[DFT-PBE] CaPtF6 (R-3): min. optical phonon freq. at Γ (imag. as negative) = 82.10 cm⁻¹, average high-frequency dielectric constant = 2.399, static refractive index n(0) averaged over directions = 1.549, birefringence (n_e − n_o) = 0.022
[DFT-PBEsol] CuPt-ordered InGaP2 (R3m, No. 160), at a pressure of 0.5 GPa: min. optical phonon freq. at Γ (imag. as negative) = 61.52 cm⁻¹
[DFT-PBE] cubic ZrO2 (Fm-3m): min. optical phonon freq. at Γ (imag. as negative) = 216.0 cm⁻¹
[SevenNet-l3i5 (machine-learned potential)] TaNbC2 (P-6m2, No. 187), under biaxial strain of +1.6% in the (0001) plane: min. optical phonon freq. at Γ (imag. as negative) = 141.0 cm⁻¹
[PET-OMat-S (machine-learned potential)] ZrW2N3 (Immm): min. optical phonon freq. at Γ (imag. as negative) = -151.5 cm⁻¹
[DFT (r2SCAN)] GaAlNP (P3m1), +1.6% biaxial strain in the (0001) plane: min. optical phonon freq. at Γ (imag. as negative) = 80.63 cm⁻¹
[MACE-MPA-0+D3(BJ) (machine-learned potential)] MgCdZn3S5 (R3m): min. optical phonon freq. at Γ (imag. as negative) = 36.64 cm⁻¹
[MACE-MPA-0 (machine-learned potential)] V4GaAlB4 (Cmmm, No. 65): min. optical phonon freq. at Γ (imag. as negative) = 128.8 cm⁻¹